Computed values

[r²SCAN] RbBa3Ca12Nb16O48 (Fm-3), wavelength: 633, thickness: 10: plasma energy (minimum over polarisation directions) = 4.05 eV, middle principal plasma frequency normalised by the highest = 1, width of the transparency window above the lowest plasmon = 2.73 eV, optical reflectance for 633 nm light = 66 %, Q_LSP (−ε′/ε″) at 633 nm = 2.19, color coordinate L* = 41
[linear response in r²SCAN] TiMo2C2 (P-3m1): electron-phonon coupling constant λ (r2SCAN) = 0.43
[DD-r²SCANH with spin-orbit coupling] Na2CdBr4 (Pbam): bandgap difference (lowest direct − fundamental, DD-r2SCANH) = 0.00 eV
[r²SCAN+rVV10] CdBrCl (R3m), (0001) surface: surface energy γ = 0.11 J m-2
[r²SCAN with spin-orbit coupling, by independent particles and with the shift to HSE06's gap] Na3Cu3SeS2 (Cmcm), gap: HSE06, wavelength: 589, thickness: 500: difference in optical absorption threshold between polarizations including spin-orbit interaction = 2.51 eV, linear absorption coefficient at a wavelength of 589 nm including spin-orbit effects = 5.69 per μm, solar cell efficiency limit η_max at 500 nm absorber thickness including spin-orbit interaction = 31.7 %, high-frequency dielectric constant in the independent-particle approximation with spin-orbit coupling = 5.99
[HSE] MnSiP5 (C2/m): computed band-gap energy = 1.10 eV
[r²SCAN+rVV10] KIn3Cl6 (Pmc21), (1 1 1)-oriented surface (remark: perhaps lowered by a distortion): surface energy γ = 0.07 J m-2
[r²SCAN] L12 Cu3Zn, (2 2 1)-oriented surface: work function φ = 4.55 eV
[r²SCAN] ScMo6As2Se6 (R-3): magnetization M = 0.00 μ_B/atom
[r²SCAN] PtBeSi (Pnma): mass density = 10.19 g/cm3, ΔE vs. competing phases = 134 meV per atom, cohesive energy = 5.15 eV atom⁻¹, electronic DOS g(E_F) = 0.25 per eV per atom
[Boltzmann transport with scattering in proportion to the density of states (r²SCAN's bands fitted to HSE06's, with spin-orbit coupling)] Pb7Bi4Te11Se2 (P-1), temperature: 600, bands: hse06, doping: 19: n-type Seebeck coefficient S (10¹⁹ cm⁻³, 600 K, DOS-proportional scattering) = -232 uV/K, thermoelectric power for 10¹⁹ holes/cm³ at 600 K in the DOS scattering model = 290 uV/K
[r²SCAN] ScHf5C6 (P4/mmm): ω_ln = 39.2 meV, λ⟨ω²⟩ (r2SCAN) = 553 meV²
[r²SCAN] BaOs4B4 (P42/n), (110) surface: work function φ = 2.07 eV
[r²SCAN] ReRuOsB6 (P-3m1), (10-11)-oriented surface: surface energy γ = 2.91 J m-2
[r²SCAN] Pt5InAs (P4/mmm): magnetization M = 0.00 μ_B/atom
[r²SCAN, for one domain at 0 K] wurtzite magnesium oxide (P63mc): magnitude of d_33 along [001] = 43.6 pC/N
[r²SCAN] VBO4 (I41/amd): mass density = 4.39 g/cm3, ΔE vs. competing phases = 163 meV per atom, cohesive energy = 6.01 eV atom⁻¹
[r²SCAN] W2RhPt3 (C2): formation enthalpy = -0.34 eV atom⁻¹
[r²SCAN] Pt2HfO6 (Pmn21): computed band-gap energy = 0.96 eV
[r²SCAN+rVV10] potassium orthovanadate (P213), (1 1 0)-oriented surface: surface energy γ = 0.43 J m-2
[r²SCAN+rVV10] Rb2CdSiTe4 (C2): magnetization M = 0.00 μ_B/atom
[r²SCAN] NpNbO5 (C2/m): V/N = 15.9 Å³ per atom
[r²SCAN] Ni8Pt (Immm), (0 1 0)-oriented surface: surface energy γ = 2.27 J m-2
[r²SCAN] Os11IrSi12 (P1): mass density = 13.44 g/cm3, ΔE vs. competing phases = 34 meV per atom, cohesive energy = 6.72 eV atom⁻¹, electronic DOS g(E_F) = 0.30 per eV per atom
[HSE] Hg3V2O6 (P-1): hole Fermi surface complexity factor (HSE06) = 2.6, HSE06 hole effective mass along the lightest direction = 0.23 m0, m_h* in the heaviest direction (HSE06) = 0.99 m0, min[E_VB1(k) − E_VB2(k)] for the top two valence bands near the VBM (HSE06) = 2.10 eV, assured N_v*K* for holes (HSE06) = 2.6, assured hole DOS mass m_dh calculated with the HSE06 hybrid functional = 0.85 m0
[strained cells' levels (r²SCAN, without spin-orbit coupling)] Tl2InGaTe4 (P4/nbm): electron deformation potential = 1.5 eV
[rev-vdW-DF2] SnBiAsS (R3m): magnetization M = 0.00 μ_B/atom
[AMSET without the carriers' screening of phonons (r²SCAN's bands fitted to HSE06's, with spin-orbit coupling)] FeSi-type OsSi (P213), temperature: 600, bands: hse06, carriers: holes, doping: 19: AMSET-predicted Seebeck coefficient α at n_h = 10¹⁹ cm⁻³ and T = 600 K = 435 uV/K, (S²σ)_max for hole doping (AMSET, T = 600 K) = 36.2 μW/(cm K²), peak thermoelectric power factor (PF) for holes along the most favorable axis calculated with AMSET at 600 K = 36.2 μW/(cm K²), p-type power factor anisotropy at 600 K (AMSET, best-axis peak over worst-axis value at the same doping) = 1.0, maximum p-type thermoelectric figure of merit at 600 K (assumed κ_L) = 1.12
[r²SCAN] Ge4Te5 (P-3m1): formation enthalpy = -0.03 eV atom⁻¹
[r²SCAN] Ca2Al3Si5 (Pm): modulus of elasticity in shear = 37 GPa, E-modulus = 94 GPa
[r²SCAN] AsP3 (R3), carriers: holes, per-atom: 0.1: SC transition temperature (r2SCAN, hole-doped, 0.1 h⁺/atom) = 12.2 K, r2SCAN-based critical temperature for superconductivity in anisotropic theory under p-type doping of 0.1 holes per atom = 12.6 K, e-ph coupling parameter for 0.1 doped holes per atom using the r²SCAN functional = 1.20, logarithmic average phonon frequency ω_log at 0.1 holes per atom in r2SCAN = 10.8 meV
[r²SCAN+rVV10] K2LaSbS4 (C2), spin polarization neglected: V/N = 27.5 Å³ per atom